At the r2SCAN+rVV10 level, a Pb5Se2Te3(100) slab (Immm) (8.9 Å thick film) (remark: doubtful: the cells may differ in a second way, such as a distortion that only some of them made, so their differences needn't come from the stated change) shows a γ_surf of 0.42 J m-2.

According to optB86b-vdW, a free-standing 2D crystal of SnGeS3 (P2_1/c) (1 monolayer) has a conduction band minimum below the vacuum level of 3.80 eV.